We ran RPBE on rescaled PBEsol geometries on the surface step with line direction [0001] on the (101̄0) plane of hexagonal cobalt (space group P6₃/mmc) (monolayer-high step on the unreconstructed (31̄2̄0) vicinal surface, 6.1 Å wide terraces with closely spaced top two planes, PBEsol minimum-energy edge termination with 7-fold coordinated Co as its least coordinated atom) (remark: the same calculation in r2SCAN+rVV10 missed its lab check) and found that its energy to form one repeat length of step edge is 487 meV and its ledge energy per unit length is 119.7 meV/Å.